Calculated properties

With r2SCAN, we obtain for Ir3Rh3Ti2 (Pmmm) a resistivity times mean free path along worst axis of 10.1 ×10⁻¹⁶ Ω m².

Calculations on monteponite (cadmium oxide) with r2SCAN yield a bulk over shear modulus of 2.79, a longitudinal sound speed of 5.19 km/s, a transverse sound speed of 2.56 km/s, a mean sound speed of 2.87 km/s, a Debye temperature of 363 K and a minimum lattice thermal conductivity of 1.0 W/(m K). In experiments on CdO (Fm-3m), the Debye temperature is 255 K (NaCl structure, diffraction, divalent-ion scattering factors, X-ray Debye-Waller factors).

Calculations on ErO2S3U2 (I4/mmm) with r2SCAN yield an electrons per atom (filled shells, O 2p) of 4.6, a band centre from the Fermi level (filled shells, O 2p) of -5.52 eV, an electrons per atom (filled shells, S 3p) of 4.7 and a band centre from the Fermi level (filled shells, S 3p) of -3.68 eV.

With r2SCAN, we obtain for Mn3Na4S8Ta (R-3m) a quadrupole coupling size (Ta) of 28.9 MHz and a highest NQR line (Ta) of 6.00 MHz.

With HSE06, we obtain for C7H13EuN2O12 (P-1) a calculated least direct gap of 2.96 eV.

Calculations on CoNa6Se4 (P63mc) with r2SCAN yield an energy of formation of -1.10 eV/atom.

With r2SCAN, we obtain for K7SrBi2B15O30 (R32) a nearest neighbours (B–O) of 1.34 Å, a nearest neighbours (Bi–O) of 2.35 Å, a nearest neighbours (Sr–O) of 2.52 Å and a nearest neighbours (K–O) of 2.74 Å.

With HSE06, we obtain for H4HgO6Te (Pna21) a calculated band gap of 4.01 eV.

With r2SCAN, we obtain for CaCuIn (Pnma) a mean Bader basin volume (Ca) of 14.8 Å³, a mean Bader basin volume (Cu) of 22.9 Å³ and a mean Bader basin volume (In) of 28.5 Å³.

With r2SCAN, we obtain for AlNb5P2 (I4/mcm) a unscreened plasma energy of free electrons of 4.01 eV, a least unscreened plasma energy over polarisations of 3.86 eV, a lowest plasmon of 20.53 eV, a sunlight absorbed by an opaque piece of 42 %, a daylight through a 10 nm film of 21 % and a width of hyperbolic range of 0.00 eV.

Calculations on ClCsPaSe2 (P21/m) with r2SCAN+rVV10 yield a largest spin moment within a sphere of 0.93 μB.

With r2SCAN, we obtain for AlIr2SrZr (I-4m2) a mean Bader charge (Sr) of 1.36 e, a mean Bader charge (Zr) of 1.53 e, a mean Bader charge (Ir) of -2.29 e and a mean Bader charge (Al) of 1.68 e.

Calculations on CrF3Tl (P4/mbm) with r2SCAN+U yield a hole mass (in the ab plane) of 5.1 m_e and a hole mass (along c) of 3.5 m_e.

With r2SCAN, we obtain for ZnGeAs2 (P-4m2) an interband ε2 (3 eV) of 7.2 and an interband ε2 (5 eV) of 12.

Calculations on Cl5LiNaY (C2/c) with HSE06 yield a calculated band gap of 6.33 eV.

With r2SCAN+U, we obtain for CoCrO4·H2O (C2/c) a mean spins with what they induce (Co) of 3 μB.